DFT results

Crystal	Symmetry	Theory	Bulk modulus K [GPa]
Rb2Au12Sn7	P-3	r2SCAN meta-GGA	70
Lu2Ir3B6	Cmmm	r2SCAN meta-GGA	241
Sc8N5	R-3m	r2SCAN meta-GGA	123
Pd9Te4	P21/c	r2SCAN meta-GGA	108